Simulation summary

Crystal; Space group; Functional; B0 [GPa]
PaSbO4; Pna21; DFT-r2SCAN; 38